Ga (space group Pa-3, no. 205) / WC (remark: doubtful) / electronic DOS in a window of about ±0.2 eV centered on the Fermi energy: 0.373 states/eV per atom